At the rev-vdW-DF2 level, Ir(c-C(CHCH₃)CHCHCHCH)(CO)₂* → Ir(CO)₂* + c-C(CHCH₃)CHCHCHCH* on Ir(111) (remark: this method missed its lab check) shows a reaction barrier measured from the adsorbed reactant of 0.65 eV. At the optB88-vdW//rev-vdW-DF2 level, the reaction CHC(C)O* → CC(C)O* + H* on Mo(321) (remark: the same calculation in rev-vdW-DF2 missed its lab check) shows a reaction barrier measured from the adsorbed reactant of 1.05 eV. At the RPBE//rev-vdW-DF2 level, the reaction Mo(Cp)* → Mo(cyclo[CCHCHCHCH])* + H* on Mo/N-terminated β-Mo2N(001) shows a reaction barrier measured from the adsorbed reactant of 1.10 eV. According to r2SCAN+rVV10//rev-vdW-DF2, the surface reaction SiCHCH₂_ads → CH₂CH_ads + Si_ads on single-crystal Cu(111) (remark: the same calculation in rev-vdW-DF2 missed its lab check; the saddle has no imaginary mode on a rigid slab) has a reaction barrier measured from the adsorbed reactant of 0.84 eV. According to rev-vdW-DF2, the elementary step AlClI₃* → AlI₃* + Cl* at the Al/Co-terminated (110) surface of CoAl (remark: this method missed its lab check; a lower path, on which other bonds change too, may exist; the saddle is mainly another motion than the bond's breaking) has a reaction barrier measured from the adsorbed reactant of 0.61 eV. At the RPBE//rev-vdW-DF2 level, the reaction Ti(NH2)F2* → Ti(NH)F2* + H* on N/Ti-terminated TiN(100) shows a reaction barrier measured from the adsorbed reactant of 0.97 eV. At the optB88-vdW//rev-vdW-DF2 level, Al(CH₃)I(a) → AlI(a) + CH₃(a), Al₃Sc(111), Al/Sc termination (remark: the same calculation in rev-vdW-DF2 missed its lab check) shows a reaction barrier measured from the adsorbed reactant of 1.20 eV. At the RPBE//rev-vdW-DF2 level, the reaction AlH(dmap)* → Al(dmap)* + H* on Al-terminated θ-CuAl2(001) (dmap: 1-dimethylamino-2-propoxide) (remark: the saddle has no imaginary mode on a rigid slab; the surface itself rearranges) shows a reaction barrier measured from the adsorbed reactant of 0.61 eV.